{"compound": "Co3NiHfZrSi4", "space_group": "P2", "method": "MACE-MPA-0 (machine-learned potential)", "B0 [GPa]": 181}